Crystal & Symmetry & Method & Remark & Alloy formation enthalpy from the Amm2 parent compounds Pb3TeO4Br2 and Sn3TeO4Br2 [meV per atom] \\
\hline
Br2O4Pb2SnTe & Amm2 & MS0 & doubtful: it includes the strain energy of another functional's geometry & -26.24 \\